tetragonal Ga1 Ta1 V2 in P4/mmm; GGA-PBEsol; DOS within ~0.2 eV of E<sub>F</sub>: 0.742 states/eV per atom; average electron speed at the Fermi level: 2.629 10⁵ m/s; polycrystalline shear modulus in the Voigt-Reuss-Hill approximation: 87.12 GPa; isotropic Young's modulus in the Voigt–Reuss–Hill (VRH) scheme: 225.9 GPa; elastic modulus C<sub>11</sub>: 290.5 GPa; elastic modulus C<sub>12</sub>: 152.6 GPa